DFT results

We ran r2SCAN+rVV10 on Rb2PuBr4F2 (C2/m) and found that its mean atomic volume is 30 Å3/atom.
We ran r2SCAN+U+rVV10 on monoclinic CrFe2I8 (Cm, no. 8) and found that its mean atomic volume is 37 Å3/atom.